With r²SCAN, from the optical spectrum, we obtain for ZnSc8Hf6N15 (No. 12) a ħω_p (Drude) of 5.18 eV.
With r²SCAN+rVV10 with the gap of HSE06, with independent particles, we obtain for Ca3MgTe4 (No. 221) a largest principal refractive index in the long-wavelength limit of 2.61 and an E_0 (Wemple-DiDomenico model) of 4.3 eV.
With r²SCAN, for the best-conducting or the mean polarisation, we obtain for K3Ba2N (P-3m1) an energy of the lowest-lying plasmon mode for the most conducting or the mean polarization of 2.01 eV.
With r²SCAN+U, with HSE06's ε∞, we obtain for Na8SrCaFe6(PO4)8 (P-1) a highest Γ-point phonon frequency including LO–TO splitting of 1169 cm^-1 and a Pekar factor 1/ε_∞ − 1/ε_0 of 0.269.
With r²SCAN+U, we obtain for a (110)-oriented WO3 surface (No. 122) a specific surface energy of 0.67 J/m^2.
Calculations on Ti6Sn7O26 (C2/c) with r²SCAN yield a net magnetic moment μ of 0.00 μB per atom.
Calculations on Cd4SeS3 (No. 160) with r²SCAN+rVV10 yield a density ρ of 5.02 g/cc, an energy above the convex hull of competing phases of 7 meV atom⁻¹ and a crystal binding energy relative to isolated atoms of 2.92 eV per atom.
With the Bethe-Salpeter equation (on r²SCAN's bands), we obtain for Ca(OH)Br (No. 186) a lowest singlet exciton binding energy from the Bethe–Salpeter equation of 0.506 eV, a splitting between the lowest singlet and the lowest bright exciton of 0.000 meV and an offset above S_1 of the lowest singlet exciton that is not optically dark of 0.000 meV.
With phonons alone in r²SCAN, at 300 K, we obtain for Mg2ZrAlB8 (No. 191) an electronic mean free path ℓ at T = 300 K from r²SCAN, with any spin–orbit coupling correction included of 31.9 nm and an electron-phonon resistivity ρ_e-ph at T = 300 K of 7.27 uOhm cm.
Calculations on a (40-1)-oriented Tl2BiSc5Te10 surface (No. 12) with r²SCAN (remark: perhaps lowered by a distortion) yield a specific surface energy of 0.34 J/m^2.
Calculations on Ca2Sn3O8 (No. 166) with HSE06 yield a theoretical band gap of 4.22 eV.
With r²SCAN+rVV10, we obtain for In2AlSb3 (No. 119) a net magnetic moment μ of 0.00 μB per atom.
With r²SCAN+U, we obtain for NaCuO2 (No. 12) (temperature: 300) a c-axis lattice thermal conductivity at 300 K from the Boltzmann transport equation with r2SCAN+U of 7.57 W m-1 K-1.
Calculations on ScRu2Ge2 (No. 139) with GGA-PBEsol yield a density ρ of 7.86 g/cc, an energy above the convex hull of competing phases of 118 meV atom⁻¹ and a total density of states (TDOS) at E_F of 0.62 per eV per atom.
With r²SCAN, we obtain for Ra2Pd2Au (No. 64) a theoretical band gap of 0.00 eV.
Calculations on CoBO3 (No. 167) with r²SCAN+U+rVV10 yield a heat of formation of -1.88 eV per atom.
With Boltzmann equation in r²SCAN+rVV10, we obtain for B3 BeSe (temperature: 500) an average κ_L at 500 K (BTE, r2SCAN) of 65.19 W m-1 K-1, a lowest directional κ_L at 500 K (r2SCAN, phonon BTE) of 65.19 W m-1 K-1, a κ_L,max/κ_L,min at 500 K (r2SCAN, BTE) of 1.00, an average phonon broadening relative to mode frequency at 500 K from the BTE with the r2SCAN functional of 0.46 % and a fraction of the phonon thermal conductivity carried by interband tunneling at 500 K (r2SCAN BTE) of 0.36 %.
With r²SCAN with the gap of G0W0 from r²SCAN, with independent particles, we obtain for Ge4SiO4TeSe5 (No. 81) (gap: G0W0, wavelength: 193, period: 100, width: 30, height: 150) a refractive index n of the film at 193 nm of 2.49 and a film k at 193 nm of 0.84.
Calculations on Rb2KTe3 (Pbam) with HSE06 yield a theoretical smallest direct gap of 0.96 eV and a theoretical E_gap with SO coupling of 0.86 eV.
Calculations on HgF2 (No. 136) with r²SCAN yield a theoretical band gap of 1.72 eV.
With r²SCAN, we obtain for Cs2BeSnTe4 (C2/c) a heat of formation of -0.78 eV per atom.
With r²SCAN+U, we obtain for MnFe2CrO6 (No. 1) a theoretical band gap of 0.74 eV.
Calculations on Si3As2S3 (No. 44) with r²SCAN+rVV10 yield a bulk modulus B of 44 GPa.
In the lab, SnTe (Fm-3m) shows a bulk modulus of 42 GPa (NaCl type, mean cation polyhedral modulus, equals crystal's by symmetry). With r²SCAN+rVV10, we obtain for NaCl-type SnTe a bulk modulus B of 47 GPa.